DFT results

K5CoSeO2 (P4/mmm) | GW (G0W0@HSE06) | calculated band-gap energy: 1.8 eV
Mg4Se3S (P-43m) | SevenNet-0 (machine-learned potential) | E_f: -1.3 eV per atom
Cu2InAlS2Se2 (P1) | PET-OMAD-S+D3(BJ) (machine-learned potential) | cell volume per atom: 20 Å³ per atom
SrMgTi2N4 (P4mm) | r2SCAN meta-GGA (remark: doubtful) | electron band mass: 0.32 m₀
SrScPt2Ga2 (P-3m1) | SevenNet-l3i5 (machine-learned potential) | Hill-averaged shear modulus G_H: 14.78 GPa | E_Hill: 41.85 GPa | C11: 130.6 GPa | C12: 108.0 GPa | C13: 55.86 GPa | C33: 89.42 GPa
3R-Lu2CCl2, under 2 GPa pressure | TASK | electron band mass: 0.52 m₀
Th4N2Bi2SO (C222), +1.5% biaxial strain in the (100) plane | HSE06 hybrid DFT | calculated band-gap energy: 0.6 eV
Ba3CaHf2Se8 (P-3m1) | DFT-LDA | electron band mass: 0.40 m₀